Computed values

crystal & space group & functional & V/N [Å³/atom] \\
\hline
Zr2Ta3C4Bi2 & P-3m1 & GGA-PBEsol & 15.5 \\
Lu2Mg3O6 & C2/c & r²SCAN & 11.8 \\
GaHfSe3 & R-3 & r2SCAN+D4 & 25.0 \\
Na2Nb3O6 & P63/mcm & r²SCAN & 12.0 \\
ordered In0.5Ga0.125Al0.375P & P1 & r2SCAN+rVV10 & 22.7 \\
Ni2GaSi & P-6m2 & r²SCAN & 13.3 \\
ordered Cs0.5Li0.5Sn & Fd-3m & r2SCAN+rVV10 & 37.1 \\
ZnAl2SnAs4 & I-4 & r²SCAN & 24.0 \\